First-principles data

Formula, Space group, Theory, Remark, net spin moment [Bohr magnetons per atom]
tetragonal SmNi₄As₂, No. 136, r2SCAN, 4f moments left out, 0.0
triclinic Na₂Zn₁₁Mo₁₂O₄₈, No. 1, HSE06, -, 0.0
cubic Ba₂ScIrO₆, No. 225, r2SCAN, -, 0.2
hexagonal Ni₂Ga, No. 194, r2SCAN, -, 0.0
tetragonal YAgIn₂, No. 123, r2SCAN, -, 0.0
ilmenite magnesium metastannate, -, r2SCAN, -, 0.0
ScZnAl, Immm, r2SCAN, the magnetic order is undecided, 0.0
Lu3Al5O12, Ia-3d, r2SCAN0, -, 0.0
triclinic Fe₃Al₂Si₃, No. 2, r2SCAN, -, 0.0
monoclinic Ce₂Co₂Ge₂C, No. 12, r2SCAN, -, 0.0
rhombohedral Mg₂InCr₃S₈, No. 166, r2SCAN, -, 0.0
cubic Y₆Al₂N, No. 225, r2SCAN, -, 0.0
rhombohedral Sb₃SiSe₆, No. 146, rev-vdW-DF2, -, 0.0
tetragonal CuGa₃Sb₂Te₂, No. 115, HSEsol, -, 0.0
tetragonal IrAuIn₄, No. 123, r2SCAN, -, 0.0
cubic Ag₃TiTe₄, No. 215, r2SCAN+rVV10, -, 0.0
trigonal SrMn₂F₆, No. 162, r2SCAN+U, the magnetic order is undecided, 1.1
rock salt magnesium oxide, -, HSE06, -, 0.0
tetragonal Zr₄Al₂S, No. 122, r2SCAN, -, 0.0
rhombohedral chromium(III) fluoride, No. 167, r2SCAN+U, -, 0.0
monoclinic AgZnInTe₃, No. 8, r2SCAN, -, 0.0
PbLaO, P4/nmm, r2SCAN, -, 0.0
tetragonal CaCdW₂O₈, No. 82, r2SCAN, -, 0.0
TbVO4, I41/amd, r2SCAN, 4f moments left out, 0.0